niobium nickel germanide (NbNiGe) [Pnma], r²SCAN geometry, b < a < c setting by LAK -> Sharvin conductance per unit area through the (001) plane 0.357 ×10¹⁵ S/m², Sharvin conductance per unit area through the (100) plane 0.487 ×10¹⁵ S/m², Sharvin conductance per unit area through the (010) plane 0.297 ×10¹⁵ S/m², Sharvin conductance per unit area through the (110) plane 0.339 ×10¹⁵ S/m², Sharvin conductance per unit area through the (101) plane 0.441 ×10¹⁵ S/m², Sharvin conductance per unit area through the (011) plane 0.326 ×10¹⁵ S/m²
the gas-phase dissociative electron attachment e⁻ + WOBr → WO⁻ + Br by PBE0-D3(BJ)//ωB97X-D3(BJ) (remark: not checked against measurements) -> 0 K thermochemical threshold energy 3.04 eV
Cu impurity at the hcp Ru (11-24)[1-100] symmetric tilt GB, on Ru sites, solute coverage 3.1 atoms/nm² by PBEsol + Landauer transport (remark: the same calculation in r2SCAN missed its lab check on pure metals' clean boundaries; may not be converged) -> impurity-induced excess boundary resistance (resistance × area) -0.076 fΩ m², RA product 0.665 fΩ m², average reflection probability R 53.8 %, Landauer–Büttiker conductance per unit area 0.8090 ×10¹⁵ S/m²
electron-impact ion-pair formation from gas-phase GeH2Cl2 giving GeH2Cl⁺ and Cl⁻ by r²SCAN-D4//ωB97X-D3(BJ) (remark: not checked against measurements) -> 0 K thermochemical threshold energy 8.56 eV
α-cristobalite SiO2(101) at a single-silanol coverage of 4.9 groups/nm², etch step (*O)SiF3 + HF(g) → *OH + SiF4(g) (HF breaking the last Si-O back bond), cell area 1.63 nm² by RPBE//r²SCAN+rVV10 (remark: r2SCAN+rVV10 missed its lab check on barriers) -> reaction barrier measured from the adsorbed initial state 1.24 eV, relative TS energy (separated reactants = 0) 0.97 eV, reverse barrier height measured from the adsorbed product state 1.15 eV
the aqueous equilibrium [Fe(C4H4O6)(H2O)4]⁺ ⇌ [Fe(C4H3O6)(H2O)3] + H2O + H⁺, ligand, in any protonation state: L-tartrate by r²SCAN-D4/SMD//B3LYP-D4 with 12 explicit outer waters (remark: the same calculation in ωB97M-V/SMD missed its lab check; the method's mean absolute error on like measurements is 2.6 log units) -> pKa (25 °C) 1.6
dimer-reconstructed Si0.5Ge0.5(100) bearing OH on Si and H on Ge in all dimers, in an alternating left-right pattern along the row, O atom (in Cl2HMoO2; bonded to Mo; accepting an H bond from O) of reacted MoO2Cl2 (split into Cl2MoO (on Ge and H) and O (on Ge and Si)), adsorption density 0.82 nm⁻² by r²SCAN on r²SCAN+rVV10 geometries (remark: one random arrangement of the alloy; other products may be lower) -> Q_Bader of O (ground state) -0.78 e
amorphous InGaZnO4 generated with a cooling rate of 270 K/ps, O atom (bonded to 2 In and 1 Ga at 1.82 to 2.20 Å), defect-free, melt-quenched sample 4 by LAK on r²SCAN geometries (remark: such values missed their lab check; a learned potential made the glass; the sign means little, as η is near 1) -> ¹⁷O quadrupole coupling C_Q (eQV_zz/h) 4.70 MHz